crystal & symmetry & case & functional & remark & result & expt. \\
\hline
FeNi9Li2 & P4/mmm & on the lattice of FeNi9Cu2 & DFT (r2SCAN) & - & magnetic moment 0.70 μB per atom & - \\
NaHgSe & C2/m & under uniaxial strain of +2% in the [001] direction, other dimensions fixed & DFT-PBEsol & - & electron effective mass 0.21 electron masses & - \\
SnS$_2$ & P2$_1$/c & biaxially strained by -3% in the (100) plane & HSE06+D3 & - & theoretical band gap 3.06 eV & unstrained SnS2 (hexagonal, P-3m1): band gap = 2.3 eV \\
CoNi$_3$Al$_2$ & P4mm & - & DFT-PBEsol & - & formation energy -0.38 eV per atom & - \\
InGa$_3$Al$_4$Se$_8$ & P3m1 & - & BEEF-vdW & - & hole mass (harmonic mean over directions) 0.896 m_e & - \\
BaAs2F8 & C2/m & - & HSE06+D3 & - & volume 15.5 Å³ per atom & - \\
La6PAs5 & C2/m & - & hybrid DFT (HSE06) & doubtful: it includes the strain energy of another functional's geometry & formation energy -1.83 eV per atom & - \\
C28H20N2O2S2 & P21/c & at 1 GPa & rVV10 & without LO-TO splitting & highest zone-center phonon 3168 cm⁻¹ & - \\
Ta$_2$IrO$_6$ & P-3m1 & - & SevenNet-l3i5 (machine-learned potential) & - & shear modulus (Hill average) 78.72 GPa; Young's modulus (Hill average) 208.1 GPa; elastic constant C11 334.6 GPa; elastic constant C12 144.9 GPa; elastic constant C13 163.1 GPa; elastic constant C33 200.4 GPa & - \\
Nb$_4$WCr$_3$N$_4$ & Amm2 & -0.5% axial strain in the [100] direction & DFT (r2SCAN) & - & volume 11.4 Å³ per atom & - \\
Hf$_2$ZrVO$_8$ & P-42m & - & hybrid DFT (HSE06) & - & largest spin moment on one atom 0.971 μB & - \\
La$_3$RuGa$_2$Zn$_3$ & P-62m & - & PET-OMat-S (machine-learned potential) & - & elastic constant C44 39.55 GPa; Poisson's ratio (Hill average) 0.324; longitudinal speed of sound in a polycrystal 3.399 km/s; transverse speed of sound in a polycrystal 1.734 km/s; elastic Debye temperature 205.5 K & - \\
HfGeSi$_2$O$_8$ & Pm & - & MACE-MPA-0 (machine-learned potential) & - & volume 9.5 Å³ per atom & - \\
SrEuHg4Sn4 & P4mm & - & DFT-PBEsol & - & density 9.139 g/cm³; mean distance to the nearest neighbour 2.965 Å; lattice constant a 4.792 Å; lattice constant c 12.00 Å; mean distance from the Hg site to its first shell of neighbours 2.884 Å & - \\
Ni$_5$GeSi & P4/mmm & biaxially strained by -1% in the (110) plane & DFT-PBEsol & - & density of states within about 0.2 eV of the Fermi level 0.249 states/eV per atom; energy relative to the unstrained cell 2.475 meV/atom; mean in-plane stress, positive in tension -3.406 GPa & - \\
MgTiIrAl & F-43m & - & B1WC & - & theoretical smallest direct gap 2.106 eV; shear modulus (Hill average) 84.86 GPa; Young's modulus (Hill average) 218.1 GPa; elastic constant C11 228.1 GPa; elastic constant C12 139.9 GPa; elastic constant C44 131.3 GPa & - \\
SrMg$_2$Rh$_4$Si$_4$ & I-42m & at 5 GPa & DFT (LDA) & - & theoretical band gap 0.00 eV & - \\
MnPd$_2$In & Fm-3m & - & SCAN+rVV10 & - & density of states within about 0.2 eV of the Fermi level 0.400 states/eV per atom; mean Fermi velocity 8.629 10⁵ m/s; spin polarisation near the Fermi level -16.53 %; largest spin moment on one atom 4.149 μB & ordered moment = 4.3 μB (cubic, for Mn, 4.2 K) \\
SrIr$_2$P$_2$ & I4/mmm & +3% axial strain in the [110] direction & optB88-vdW & - & density of states within about 0.2 eV of the Fermi level 0.469 states/eV per atom & - \\
LuCoGaO$_4$ & Cm & - & hybrid DFT (HSE06) & - & electron effective mass 0.38 electron masses & - \\
ZrV$_2$N & P4/nmm & - & DFT (LDA) & doubtful: it includes the strain energy of another functional's geometry & formation energy -1.07 eV per atom & - \\
Mo2S2SeTe & P21/m & - & DFT (LDA) & - & density of states within about 0.4 eV of the Fermi level 0.317 states/eV per atom & - \\
alpha-Cr & - & applied [001]–[110] shear of +4.5% & DFT (LDA) & - & density of states within about 0.2 eV of the Fermi level 0.715 states/eV per atom; mean Fermi velocity 5.284 10⁵ m/s & - \\
HfSn$_4$Se$_{10}$ & P-3m1 & biaxially strained by -1.5% in the (0001) plane & r2SCAN+D3(BJ) & - & lattice constant a 3.751 Å; lattice constant c 31.48 Å; density 6.247 g/cm³; mean distance to the nearest neighbour 2.686 Å; shortest distance from Sn to its first shell of neighbours 2.692 Å; longest distance from Sn to its first shell of neighbours 2.692 Å & - \\